Computed values

Formula	Space group	System	Functional	Bond length P-Mn (at the defect) [Å]
wurtzite GaN	P6$_3$mc	P-Mn pair (P$_{\mathrm{N}}$–Mn$_{\mathrm{Ga}}$), defect charge 0, point group C3v	RPBE at r2SCAN's lattice	2.194